Task: estimate the r2SCAN result for InZnAgSe3(010) surface (Cm) (4.1 Å thin film).
Answer: electron affinity χ 3.8 eV